Calculated properties

When BaCu2Sn (P63/mmc) is calculated with DFT (r2SCAN), the reflection dip wavelength λ_dip is 390 nm and the reflectivity at the dip wavelength is 36 %.